First-principles data

| crystal | symmetry | case | theory | remark | result |
|---|---|---|---|---|---|
| NiAl2O4 | I41/amd | Ta substituting for Al, 1 in 8 | DFT (PBEsol) | - | electronic density of states near the Fermi level (within about 0.4 eV) 0.393 states/eV per atom; spin polarization near E_F -99.57 %; total magnetic moment per cell 6 μB; maximum local spin moment 1.385 μB |
| AuSbYb | P63mc | (10-10) surface plane, thickness t = 4.0 Å | DFT (r2SCAN) | - | average nearest-neighbor distance 2.791 Å; z_max − z_min of the slab's atomic positions 3.737 Å; minimum interatomic distance 2.674 Å |
| Al5Ni2Ti | I4/mmm | C_i^{0} center, calculated in a cell of 32 atoms | AM05 | - | electronic density of states near the Fermi level (within about 0.4 eV) 0.321 states/eV per atom |
| YRh2Zn2 | P4/mbm | (100) surface, 7.2 Å film | DFT (r2SCAN) | - | average nearest-neighbor distance 2.569 Å; z_max − z_min of the slab's atomic positions 5.718 Å; minimum interatomic distance 2.525 Å |
| AuCaGa | Imm2 | (100) surface plane, thickness t = 4.5 Å | PET-OMat-S (machine-learned potential) | - | γ_surf 0.81 J/m² |
| Cu6GeZn5 | P2/m | (001) surface plane, thickness t = 19.1 Å | hybrid DFT (HSE06) | doubtful: it includes the strain energy of another functional's geometry | γ_surf 1.01 J/m² |
| CdHg3Te4 | R3m | (11-20) surface, 6.9 Å film | r2SCAN+D3(BJ)-ATM | doubtful: it includes the strain energy of another functional's geometry | γ_surf 0.28 J/m² |
| Sc5Bi | Cmmm | (100) surface, 4.5 Å film | hybrid DFT (HSE06) | - | calculated E_g 0.00 eV |
| AuGaTe2 | Ibam | sheet, 1 ML | r2SCAN+D3(BJ) | - | cleaving energy 0.39 J/m² |
| Y2Cu4AlGe3 | P-4m2 | - | r2SCAN+SOC | - | electronic density of states near the Fermi level (within about 0.4 eV) 0.306 states/eV per atom |
| BrMgSbTe2 | C2/m | - | DFT (PBEsol) | - | ΔH_f -0.65 eV atom⁻¹ |
| Mg2Rh2Sr | I4/mmm | Al_Mg center, substituted fraction x = 1/10 | DFT (r2SCAN) | - | energy of substitution -1.31 eV |
| In3S4 | P-1 | V_S^{0} center (4-fold site), calculated in a cell of 35 atoms | DFT (r2SCAN) | - | average outward relaxation of the first-neighbor shell around the defect -0.385 Å; largest displacement of a host atom 1.026 Å |
| Al3PtRhRu | Amm2 | - | PET-OMAD-S (machine-learned potential) | - | wavenumber of the lowest-lying optical phonon at the Brillouin zone centre (negative if imaginary) 112.2 cm^-1 |
| Cu2Ni5Ti | I4/mmm | - | DFT (PBEsol) | - | electronic density of states near the Fermi level (within about 0.2 eV) 0.701 states/eV per atom; modulus of rigidity (Hill average) 85.57 GPa; Hill-averaged Young's modulus 225.5 GPa; elastic constant C11 284.3 GPa; elastic constant C12 152.0 GPa; elastic constant C13 181.4 GPa |
| NbSi4Ta5 | P4/m | - | WC | doubtful: it includes the strain energy of another functional's geometry | ΔH_f -0.61 eV atom⁻¹ |
| BeHg4Se5 | I-4 | - | hybrid DFT (HSE06) | - | ΔH_f -0.41 eV atom⁻¹ |
| C5GeSi4 | C2 | C_Si^{0} center (3-fold site), calculated in a cell of 40 atoms | DFT (r2SCAN) | - | average outward relaxation of the first-neighbor shell around the defect -0.198 Å; largest displacement of a host atom 0.243 Å |
| Fe8Co | I4/mmm | (110) surface, 11.9 Å film | DFT (r2SCAN) | - | work function Φ 4.85 eV |
| Sn6Te5 | C2/m | - | DFT (PBEsol) | - | atomic volume 29.8 A^3/atom |
| ZrWTi3C5 | R3m | neutral C vacancy (site 1 of 5), 40-atom cell, from the pure elements | PET-OMAD-S (machine-learned potential) | - | E_f 0.82 eV |
| dicobalt silicide | Pnma | Au_Co center (site 2 of 2), substituted fraction x = 1/16 | DFT (r2SCAN) | - | electronic density of states near the Fermi level (within about 0.4 eV) 0.554 states/eV per atom; spin polarization near E_F -29.83 %; total magnetic moment per cell 11.35 μB; maximum local spin moment 1.222 μB |
| Mg2Y3 | P4/mmm | (110) surface, 10.4 Å film | DFT (r2SCAN) | - | work function Φ 3.38 eV |
| BLiMgN2 | I-4m2 | (100) surface plane, thickness t = 15.1 Å | DFT (PBEsol) | - | calculated E_g 2.53 eV |
| Cd2Se3TeZn2 | R3m | In_Cd center (site 1 of 2), substituted fraction x = 1/8 | DFT (r2SCAN) | - | energy of substitution 1.02 eV |
| C2Ge3Si7 | Cm | S_C center (next to 2 Ge and 2 Si), substituted fraction x = 1/6 | DFT (PBEsol) | - | electronic density of states near the Fermi level (within about 0.4 eV) 0.123 states/eV per atom |
| BiTe2Br4 | P-1 | I substituting for Te (site 2 of 2), 1 in 8 | HSE06+D3(BJ) | doubtful: it includes the strain energy of another functional's geometry | energy of substitution -0.03 eV |
| AgAlAuY | F-43m | (110) surface plane, thickness t = 7.1 Å | DFT (r2SCAN) | - | electronic density of states near the Fermi level (within about 0.2 eV) 0.673 states/eV per atom |
| CdMg3O8Sn2 | Imm2 | Cd_Mg^{0} center (6-fold site), 28-atom host supercell, chemical potentials taken from the elemental phases | optB88-vdW | doubtful: it includes the strain energy of another functional's geometry | E_f 4.41 eV |
| Pb5S2SeTe2 | C2 | Bi substituting for S (site 1 of 2), 1 in 6 | DFT (r2SCAN) | - | energy of substitution 2.18 eV |
| C8Si5Ta3 | Pm | V_C^{0} center (site 8 of 8), 32-atom host supercell, chemical potentials taken from the elemental phases | DFT (PBEsol) | - | E_f 0.77 eV |
| C40 molybdenum disilicide | - | - | rSCAN | - | median optical excitation energy 3.238 eV |